GGA-PBEsol run on Li2In2STe3 in C2, #5 finished: bulk modulus = 29 GPa
GGA-PBEsol run on MgTiF6 (magnesium hexafluorotitanate) in Fm-3m, #225 finished: bulk modulus = 81 GPa
GGA-PBEsol run on Ag4Au2In in Cm, #8 finished: bulk modulus = 124 GPa
GGA-PBEsol run on PdIn2 in I4/mcm finished: bulk modulus = 92 GPa
GGA-PBEsol run on MgScNO in Pmma, #51 finished: bulk modulus = 141 GPa
GGA-PBEsol run on ZrTa2MoB4 in Pmm2, #25 finished: bulk modulus = 271 GPa
rigid-ion Morse (force field) run on Ba6GeO8 in Fm-3m, #225 finished: bulk modulus = 62 GPa
GGA-PBEsol run on Au4Ni3 in I4/mmm, #139 finished: bulk modulus = 189 GPa
PET-OMat-S (machine-learned potential) run on K2NaLiTeSe in I2_12_12_1, #24 finished: bulk modulus = 19 GPa
PET-OMAD-S (machine-learned potential) run on MgCdZnSe3 in R3m finished: bulk modulus = 52 GPa
GGA-PBEsol run on ScIrSn in F-43m finished: bulk modulus = 128 GPa
PET-OMat-S (machine-learned potential) run on Mn3FeAg2Al6 in I4mm, #107 finished: bulk modulus = 116 GPa
GGA-PBEsol run on TlGeGaF6 in P3, #143 finished: bulk modulus = 21 GPa
GGA-PBEsol run on YScN2 in P3m1, #156 finished: bulk modulus = 188 GPa
GGA-PBEsol run on MgLaAuP2 in P3m1, #156 finished: bulk modulus = 85 GPa
MACE-MPA-0 (machine-learned potential) run on PdNi2Ga in P4/mmm, #123 finished: bulk modulus = 164 GPa
GGA-PBEsol run on In2SbBi in P-4m2, #115 finished: bulk modulus = 39 GPa
PET-MAD-S 1.6 (machine-learned potential) run on Cd3Al3Sb2AsSe3 in Cm, #8 finished: bulk modulus = 52 GPa
GGA-PBEsol run on Zr3In2Al in P4/mmm, #123 finished: bulk modulus = 106 GPa
SevenNet-l3i5 (machine-learned potential) run on LaLuY2O6 in Pm, #6 finished: bulk modulus = 128 GPa
N12 run on MgCd3Hg2Se6 in P3m1 finished: bulk modulus = 47 GPa
SevenNet-0 (machine-learned potential) run on Co2Al2Ge in P-3m1, #164 finished: bulk modulus = 130 GPa
r2SCAN meta-GGA run on ordered BeS0.5Se0.5 in I-42d, #122 finished: bulk modulus = 89 GPa
MACE-MPA-0 (machine-learned potential) run on NaBi2 in Fd-3m, #227 finished: bulk modulus = 31 GPa
GGA-PBEsol run on Mg6AgGa2 in P-62m, #189 finished: bulk modulus = 51 GPa
DFT-LDA run on HgAlSCl in P3m1 finished: bulk modulus = 26 GPa
PET-OMat-S+D3(BJ) (machine-learned potential) run on Ba2TiPdO6 in Fm-3m finished: bulk modulus = 149 GPa
GFN1-xTB (tight binding) run on In3P2As in Pmm2, #25 finished: bulk modulus = 62 GPa
PET-OMat-S (machine-learned potential) run on Ti3CN2 in Immm, #71 finished: bulk modulus = 255 GPa
PET-MAD-S 1.6 (machine-learned potential) run on CaPdGaGe in R3m finished: bulk modulus = 70 GPa
MACE-MPA-0 (machine-learned potential) run on Ta3Nb3Mo2WMn3 in Imm2, #44 finished: bulk modulus = 259 GPa
PBEsol+D3(BJ)-ATM run on K3H2Br in P-3m1 finished: bulk modulus = 16 GPa